Ra2GeO4 (Pnma), (001) surface by r²SCAN → surface energy 0.57 J/m²
B₆TeO₁₂ (101̄1) (R3̄) by r²SCAN (remark: perhaps lowered by a distortion) → surface energy 0.45 J/m²